Computed values

PbGa<sub>2</sub>Te<sub>4</sub> (I-4m2) was studied in PBEsol, where its density of states within about 0.2 eV of the Fermi energy equals 0.643 states/eV per atom.
wurtzite boron phosphide (uniaxially strained by +3% along [11-20]) was studied in LDA, where its E<sub>strained</sub> − E<sub>unstrained</sub> equals 12.37 meV/atom and its applied uniaxial stress (σ > 0 for tension) equals 11.53 GPa.
Within vdW-DF-cx, a sheet of ordered PbS<sub>0.5</sub>Se<sub>0.5</sub> (ε = +4% along the shortest lattice translation, zero transverse strain) (remark: doubtful) is found to have an ionization energy of 4.6 eV.
Within rev-vdW-DF2, PbSnH<sub>8</sub> (Amm2) is found to have a density of states within about 0.2 eV of the Fermi energy of 0.154 states/eV per atom.